{"compound": "Pb3ZnS2Se2", "space_group": "P3m1", "method": "MACE-MPA-0 (machine-learned potential)", "volume [Å³/atom]": 32.7}